First-principles data

Task: estimate the r²SCAN result for PtPbBiO<sub>6</sub> in P312, No. 149 (-1.2% (0001) biaxial strain) (remark: without LO-TO splitting).
Answer: highest phonon wavenumber at q = 0 (without LO–TO splitting) 566 1/cm

Task: estimate the HSE06 result for Cs<sub>2</sub>CuAuO<sub>4</sub> in Amm2, No. 38 (remark: without LO-TO splitting).
Answer: highest phonon wavenumber at q = 0 (without LO–TO splitting) 660 1/cm

Task: estimate the r²SCAN result for Co<sub>2</sub>ZnSn in Fm-3m, No. 225 (+2.4% (110) biaxial strain) (remark: without LO-TO splitting).
Answer: highest phonon wavenumber at q = 0 (without LO–TO splitting) 231 1/cm

Q: What does PBEsol give for ScGa<sub>2</sub>AlN<sub>4</sub> in Cmmm, No. 65 (remark: without LO-TO splitting)?
A: The highest phonon wavenumber at q = 0 (without LO–TO splitting) is 682 1/cm.